HfZr3N (space group Pm-3m), neutral Hf vacancy, 40-atom cell; SCAN+rVV10; near-Fermi-level density of states (DOS, window half-width ≈ 0.4 eV) 0.802 states/eV per atom
monoclinic Cu3Au2Pt (space group C2/m), neutral Cu_{Pt}, 36-site supercell; r2SCAN+D3(BJ)-ATM; near-Fermi-level density of states (DOS, window half-width ≈ 0.4 eV) 0.273 states/eV per atom